Calculated properties

amorphous SiO2 with 4.1 OH per 100 Å² of surface, MoOCl4 adsorbed on a full inhibitor layer of ethanol (bound by EtOH + OH* → C2H5O* + H2O; 3.4 per nm²), 1.45 nm² cell by transition-state theory on rev-vdW-DF2//r2SCAN+rVV10 (remark: not checked against measurements; one patch of a glass that a learned potential made; the slab has a lower form; with estimated vibrations) → log10 of the molecular desorption rate constant in s⁻¹ at 250 °C 12.3